DFT results

We ran DD-RSH-CAM on a substitutional F impurity at the S site in rhombohedral MoS₂ (3a site, CN = 3 (Mo), d_avg = 2.40 Å) (remark: this method missed its lab check on levels) and found that its no-phonon line energy for electron trapping by the defect in charge state +1 is 0.90 eV, its reorganization energy for electron capture by the q = +1 defect is 0.29 eV, its mean phonon energy ħω for electron capture at q = +1 is 16 meV, its lower-bound Huang-Rhys factor for capture of an electron by the defect with charge +1 is 18.4, its classical ΔEb for nonradiative electron capture at charge +1 is 0.31 eV and its luminescence band maximum for radiative capture of an electron by the defect with charge +1 is 0.61 eV.
We ran r²SCAN with HSE06 band edges on a substitutional Nb impurity at the Si site in sinoite (Si₂ON₂) (remark: this method missed its lab check on levels) and found that its ZPL for capture of a valence-band hole (initial charge state 0) is 3.31 eV, its relaxation energy E_rel (hole capture, initial charge 0) is 1.00 eV, its average phonon energy for hole capture in charge state 0 is 98 meV, its lower bound to the Huang-Rhys S factor for hole capture at a centre in charge state 0 is 10.2, its ΔEb (classical, nonradiative hole capture, q = 0) is 1.33 eV and its full width at half maximum of the emission band at 300 K for hole capture at charge 0 is 0.75 eV.
When a substitutional Mn impurity at the C site in 4H-SiC (2a site, CN = 4 (Si), d_avg = 1.89 Å) is calculated with HSE (remark: this method missed its lab check on levels), the no-phonon line energy for electron trapping by the defect in charge state +2 is 1.65 eV, the reorganization energy for electron capture by the q = +2 defect is 0.57 eV, the mean phonon energy ħω for electron capture at q = +2 is 58 meV, the lower-bound Huang-Rhys factor for capture of an electron by the defect with charge +2 is 9.9, the classical ΔEb for nonradiative electron capture at charge +2 is 0.52 eV and the luminescence band maximum for radiative capture of an electron by the defect with charge +2 is 1.09 eV.
When a substitutional Re impurity at the Zr site in orthorhombic ZrO₂ in Pca2₁ is calculated with DD-RSH-CAM, the ZPL for capture of a valence-band hole (initial charge state 0) is 3.25 eV, the relaxation energy E_rel (hole capture, initial charge 0) is 1.22 eV, the average phonon energy for hole capture in charge state 0 is 73 meV, the ΔEb (classical, nonradiative hole capture, q = 0) is 0.85 eV, the photoluminescence peak energy for radiative recombination of a valence-band hole with the defect in charge state 0 is 2.03 eV and the full width at half maximum of the emission band at 300 K for hole capture at charge 0 is 0.75 eV.
When a substitutional Au impurity at the Y site in cubic Y₂O₃ in Ia3̄ (at the 24d position, 6 × O at ⟨d⟩ = 2.28 Å) is calculated with r²SCAN with HSE06 band edges (remark: may be too deep), the ZPL for capture of a valence-band hole (initial charge state -1) is 2.96 eV, the relaxation energy E_rel (hole capture, initial charge -1) is 1.64 eV, the average phonon energy for hole capture in charge state -1 is 36 meV, the ΔEb (classical, nonradiative hole capture, q = -1) is 0.26 eV and the full width at half maximum of the emission band at 300 K for hole capture at charge -1 is 0.74 eV.
When vanadium (V, which isn't a vacancy) on Si's site in α-Si3N4 in P31c (on the 6c site with 4 N neighbours at a mean 1.74 Å) is calculated with HSE (remark: this method missed its lab check on levels), the no-phonon line energy for electron trapping by the defect in charge state 0 is 3.40 eV, the reorganization energy for electron capture by the q = 0 defect is 0.76 eV, the mean phonon energy ħω for electron capture at q = 0 is 111 meV, the lower-bound Huang-Rhys factor for capture of an electron by the defect with charge 0 is 6.8, the classical ΔEb for nonradiative electron capture at charge 0 is 2.30 eV and the luminescence band maximum for radiative capture of an electron by the defect with charge 0 is 2.64 eV.
When a Cr interstitial in zinc-blende InP is calculated with DD-RSH-CAM (remark: a lower state may be missing; a charge may not be stable; this method missed its lab check on levels), the no-phonon line energy for electron trapping by the defect in charge state +2 is 1.21 eV, the reorganization energy for electron capture by the q = +2 defect is 0.22 eV, the mean phonon energy ħω for electron capture at q = +2 is 32 meV, the lower-bound Huang-Rhys factor for capture of an electron by the defect with charge +2 is 6.9, the classical ΔEb for nonradiative electron capture at charge +2 is 1.15 eV and the luminescence band maximum for radiative capture of an electron by the defect with charge +2 is 1.00 eV.
We ran r²SCAN with HSE06 band edges + a polaron self-interaction correction on a substitutional In impurity at the Zr site in monoclinic ordered Hf₀.₅Zr₀.₅O₂ in P2₁ (ordered alloy) (remark: a charge may not be stable; this method missed its lab check on levels) and found that its no-phonon line energy for electron trapping by the defect in charge state 0 is 4.86 eV, its reorganization energy for electron capture by the q = 0 defect is 1.07 eV, its mean phonon energy ħω for electron capture at q = 0 is 50 meV, its lower-bound Huang-Rhys factor for capture of an electron by the defect with charge 0 is 21.4, its classical ΔEb for nonradiative electron capture at charge 0 is 3.38 eV and its photoluminescence linewidth at 300 K for recombination of a conduction-band electron with the defect in charge state 0 is 0.63 eV.
When a substitutional Mn impurity at the Y site in monoclinic Al₃YN₄ in Cm (ordered alloy) is calculated with r²SCAN with HSE06 band edges (remark: this method missed its lab check on levels), the no-phonon line energy for electron trapping by the defect in charge state +1 is 1.94 eV, the reorganization energy for electron capture by the q = +1 defect is 0.87 eV, the mean phonon energy ħω for electron capture at q = +1 is 75 meV, the lower-bound Huang-Rhys factor for capture of an electron by the defect with charge +1 is 11.6, the classical ΔEb for nonradiative electron capture at charge +1 is 0.33 eV and the photoluminescence linewidth at 300 K for recombination of a conduction-band electron with the defect in charge state +1 is 0.64 eV.
When Cr on Ge's site in GeSi3 in P-4m2 (an ordered alloy) is calculated with DD-RSH-CAM (remark: may be too deep; this method missed its lab check on levels), the ZPL for capture of a valence-band hole (initial charge state -1) is 0.61 eV, the relaxation energy E_rel (hole capture, initial charge -1) is 0.15 eV, the average phonon energy for hole capture in charge state -1 is 29 meV, the lower bound to the Huang-Rhys S factor for hole capture at a centre in charge state -1 is 5.0, the ΔEb (classical, nonradiative hole capture, q = -1) is 0.37 eV and the photoluminescence peak energy for radiative recombination of a valence-band hole with the defect in charge state -1 is 0.46 eV.
When a Mo interstitial in tetragonal perovskite TiPbO₃ is calculated with r²SCAN with HSE06 band edges (remark: a lower state may be missing; an unsure finite-size correction), the ZPL for capture of a valence-band hole (initial charge state +3) is 1.83 eV, the relaxation energy E_rel (hole capture, initial charge +3) is 0.76 eV, the average phonon energy for hole capture in charge state +3 is 64 meV, the lower bound to the Huang-Rhys S factor for hole capture at a centre in charge state +3 is 11.8, the ΔEb (classical, nonradiative hole capture, q = +3) is 0.38 eV and the full width at half maximum of the emission band at 300 K for hole capture at charge +3 is 0.56 eV.
We ran DD-RSH-CAM on a Cr interstitial in beta-Ga₂O₃ (remark: a lower state may be missing; this method missed its lab check on levels) and found that its ZPL for capture of a valence-band hole (initial charge state +2) is 4.45 eV, its relaxation energy E_rel (hole capture, initial charge +2) is 3.14 eV, its photoluminescence peak energy for radiative recombination of a valence-band hole with the defect in charge state +2 is 1.30 eV and its full width at half maximum of the emission band at 300 K for hole capture at charge +2 is 1.03 eV.
We ran r²SCAN with HSE06 band edges on a substitutional K impurity at the Si site in zinc-blende Ge₀.₅Si₀.₅ (remark: not converged with the cell's size) and found that its no-phonon line energy for electron trapping by the defect in charge state +1 is 0.69 eV, its reorganization energy for electron capture by the q = +1 defect is 0.09 eV, its mean phonon energy ħω for electron capture at q = +1 is 32 meV, its lower-bound Huang-Rhys factor for capture of an electron by the defect with charge +1 is 2.9, its classical ΔEb for nonradiative electron capture at charge +1 is 0.97 eV and its photoluminescence linewidth at 300 K for recombination of a conduction-band electron with the defect in charge state +1 is 0.17 eV.
When a substitutional P impurity at the N site in monoclinic ordered Sc₀.₁₂₅Al₀.₈₇₅N in Cm (ordered alloy, Wyckoff position 2a, coordinated by 4 Al at an average distance of 1.94 Å) is calculated with HSE, the no-phonon line energy for electron trapping by the defect in charge state +1 is 4.28 eV, the reorganization energy for electron capture by the q = +1 defect is 0.89 eV, the mean phonon energy ħω for electron capture at q = +1 is 61 meV, the lower-bound Huang-Rhys factor for capture of an electron by the defect with charge +1 is 14.8, the classical ΔEb for nonradiative electron capture at charge +1 is 3.21 eV and the luminescence band maximum for radiative capture of an electron by the defect with charge +1 is 3.39 eV.